ZrO2(-111) (monoclinic, fluorinated surface, 18.0 F/nm²), reaction Zr* + 4 F* + 2 CO(g) → Zr vacancy + ZrF4(CO)2(g) at a top Zr atom (originally bonded to 6 F; already out on the surface, 6.4 Å from its lattice site), with surface reconstruction, 1.33 nm² surface cell | rev-vdW-DF2//r2SCAN+rVV10 (remark: not checked against measurements; the surface has many rebuilt forms, and lower ones may exist; the surface is metastable, as it has a lower form) | overall reaction energy per atom removed: 1.53 eV
bare monoclinic-phase ZrO2 (-111) substrate, N atom (bonded to 2 N, and to Zr of the surface) of intact adsorbed benzotriazole, coverage 0.75 × 10¹⁴ cm⁻² | HSE06 ΔSCF on r2SCAN+rVV10 geometries (remark: not checked against measurements; less sure, as electrons probably drifted into a level that the hole pulls down) | core-level N 1s binding-energy shift (relative to N bonded to 2 N in gaseous benzotriazole): 0.74 eV
H interstitial near the amorphous Al2O3/amorphous Si3N4 interface, depth of 4.6 Å in amorphous Al2O3 from interface 1, 1 O neighbor(s) in charge state +1, 1 Al neighbor(s) in charge state -1 | HSE06 (remark: one site in one model; its depth differs with its charge) | net spin moment (charge state +1): 0.00 μB | length of the H atom's shortest bond, to O (charge state +1): 0.970 Å | intrinsic atomic orbital (IAO) charge of the H atom (charge state +1): 0.39 e
PH3 on AlN(10-10) capped by one F per surface Al and one H per surface N, adsorbed as the whole molecule, 1.08 per square nanometre | r2SCAN+rVV10 (remark: not checked against measurements) | adsorption energy (negative if bound): -0.40 eV
rutile TiO2 with 1 La for Ti and 1 V for Ti in 16 formula units, lowest arrangement found, stress-free, space group P1, the ideal rutile cell's axes a ≤ b, single domain at 0 K and fixed strain | GGA-PBEsol (remark: the same calculation in r2SCAN+rVV10 missed its lab check; the rutile cell is partly reconstructed; the rutile cell can't hold a distortion that may lower it; the cell is polar, so this may be a frozen ferroelectric's response; undoped rutile TiO2 comes out much too soft) | mean static permittivity: 158 | static permittivity along a: 136 | static permittivity along b: 127 | static permittivity along c: 210
gaseous Al(NEt2)3, name: tris(diethylamido)aluminium | G0W0@ωB97X-D3(BJ)//ωB97X-D3(BJ) (remark: not checked against measurements) | binding energy of occupied level 2 (counted from the highest, with levels of like energy grouped): 8.3 eV | binding energy of occupied level 3 (counted from the highest, with levels of like energy grouped): 11.0 eV | binding energy of occupied level 4 (counted from the highest, with levels of like energy grouped): 11.8 eV | binding energy of occupied level 5 (counted from the highest, with levels of like energy grouped): 12.2 eV | binding energy of occupied level 6 (counted from the highest, with levels of like energy grouped): 12.5 eV | binding energy of occupied level 7 (counted from the highest, with levels of like energy grouped): 12.9 eV
(100) surface of HfF4, ligand transfer F* + Sn(acac)2 → acac* + SnF(acac), which hands acac to a top Hf atom (originally bonded to 6 F), lateral cell area of 1.52 nm² | HSE06-D3(BJ)//r2SCAN+rVV10 (remark: r2SCAN+rVV10 missed its lab check on barriers; a lower path may exist; no saddle was found) | activation barrier (from the adsorbed state): 0.54 eV
a regular Hf-O bond near the interface of orthorhombic Hf0.5Zr0.5O2(100) on amorphous Al2O3, 0.0 Å into the amorphous Al2O3 from interface 1, total charge 0, reaction: among the atoms of Hf-O + H2O, a step that breaks Al-O, Al-O, Al-O and O-H and forms Zr-O, Hf-O, Al-O, Al-O, Al-O and O-H | HISS (remark: one path at one site in one model; not checked against measurements) | energy of the initial state relative to the neutral site alone and H2O in the gas: -0.01 eV | energy of the final state relative to the neutral site alone and H2O in the gas: -0.09 eV